Simulation summary

bismuth iron gallium oxide (Bi2FeGaO6) (space group R3, rhombohedral) by MACE-MPA-0 (machine-learned potential) → cell volume per atom 12.9 A^3/atom